| crystal | symmetry | functional | result |
|---|---|---|---|
| ScAg2Sn | Pmmn | r2SCAN | resistivity × MFP, worst axis 29.7 ×10⁻¹⁶ Ω m² |
| TaOsTe4 | Pmn21 | r2SCAN+rVV10 | resistivity × MFP, worst axis 196 ×10⁻¹⁶ Ω m² |
| V2Ru3Pd3 | Pmmm | r2SCAN | resistivity × MFP, worst axis 15.9 ×10⁻¹⁶ Ω m² |
| Hf4ON | I41md | r2SCAN | resistivity × MFP, worst axis 27.2 ×10⁻¹⁶ Ω m² |
| SrAg2In5 | Immm | r2SCAN | resistivity × MFP, worst axis 22.5 ×10⁻¹⁶ Ω m² |
| La2MnNi4Ge3 | P-4m2 | r2SCAN | resistivity × MFP, worst axis 58.9 ×10⁻¹⁶ Ω m² |
| Y6Si2PSe3 | C2/m | r2SCAN | resistivity × MFP, worst axis 48.0 ×10⁻¹⁶ Ω m² |
| ordered Mg0.25Zn0.75Au | P4/mmm | r2SCAN | resistivity × MFP, worst axis 10.2 ×10⁻¹⁶ Ω m² |
| LiMg2In3 | Cmmm | r2SCAN | resistivity × MFP, worst axis 11.7 ×10⁻¹⁶ Ω m² |
| CuIrS4 | P21/c | r2SCAN | resistivity × MFP, worst axis 89.8 ×10⁻¹⁶ Ω m² |
| Ag4AuZn10 | C2/m | r2SCAN | resistivity × MFP, worst axis 10.5 ×10⁻¹⁶ Ω m² |
| Y6BiP3S2 | C2/m | r2SCAN | resistivity × MFP, worst axis 26.9 ×10⁻¹⁶ Ω m² |
| Nb3W2Mo | Cmmm | r2SCAN | resistivity × MFP, worst axis 8.10 ×10⁻¹⁶ Ω m² |
| Pu2Ir3Zn | R-3m | r2SCAN | resistivity × MFP, worst axis 18.1 ×10⁻¹⁶ Ω m² |
| LaCrRuP2 | I-4m2 | r2SCAN | resistivity × MFP, worst axis 51.8 ×10⁻¹⁶ Ω m² |
| Rh2Si | Pnma | r2SCAN | resistivity × MFP, worst axis 16.1 ×10⁻¹⁶ Ω m² |
| Hf2Te | C2/m | r2SCAN | resistivity × MFP, worst axis 56.9 ×10⁻¹⁶ Ω m² |
| SrAuSn4 | Cmcm | r2SCAN | resistivity × MFP, worst axis 66.6 ×10⁻¹⁶ Ω m² |
| Ta4V2Ge3C3 | C2/c | r2SCAN | resistivity × MFP, worst axis 19.1 ×10⁻¹⁶ Ω m² |
| Ba2Zn5Sn | Cmcm | r2SCAN | resistivity × MFP, worst axis 38.3 ×10⁻¹⁶ Ω m²; degree of spin polarization of the current -1 % |
| Ca4Mg2Ag5 | Ibam | r2SCAN | resistivity × MFP, worst axis 23.8 ×10⁻¹⁶ Ω m² |
| SrMnFeP2 | I-4m2 | r2SCAN | resistivity × MFP, worst axis 61.3 ×10⁻¹⁶ Ω m²; degree of spin polarization of the current 93 % |
| SrIr3Sn2 | P6/mmm | r2SCAN | resistivity × MFP, worst axis 36.4 ×10⁻¹⁶ Ω m² |
| Ca2FeNi3P4 | P-4m2 | r2SCAN | resistivity × MFP, worst axis 107 ×10⁻¹⁶ Ω m² |